crystal, space group, theory, Bader partial charge averaged over Re sites [e], Bader partial charge averaged over Br sites [e]
ReBr3 (rhenium tribromide), R-3m, r2SCAN+rVV10, 1.06, -0.35